First-principles data

- monoclinic SnSSe (Cm): r2SCAN+D3(BJ) average interlayer distance d 6.123 Å
- hexagonal iron(II) selenide: GGA-PBE cell parameter a 3.838 Å, lattice constant c 5.035 Å, mass density 6.971 g/cc, average distance from each atom to its closest neighbor 2.533 Å, minimum interatomic distance 2.517 Å; vs experimental value: a = 3.617, c = 5.88 Å (NiAs type), density 6.7 g/cm³ (hexagonal, 298 K)
- δ-molybdenum mononitride (P63mc), neutral O in an interstitial position (O_i), supercell size: 32 atoms: GGA-PBEsol maximum host-atom displacement 0.328 Å
- aluminum arsenide(1 1 0) slab, 4.1 Å thick film: PET-MAD-S 1.6 (machine-learned potential) surface formation energy 0.67 J/m2
- Sr2Ca2Bi2O (Imm2), (100) surface, 4.8 Å film: PBE+D3 ionization potential 1.97 eV
- AlSb (F-43m), (110) surface, 13.2 Å film: DFT-LDA (remark: doubtful: it includes the strain energy of another functional's geometry) surface formation energy 0.72 J/m2
- monoclinic Al5Cu2Ni3 (C2/m): GGA-PBEsol theoretical bandgap energy 0.00 eV
- LaPd2As2 (I4/mmm), (100) surface, 10.6 Å film: DFT-LDA average distance from each atom to its closest neighbor 2.582 Å, separation of the film's two opposite outermost atomic planes 8.935 Å, minimum interatomic distance 2.423 Å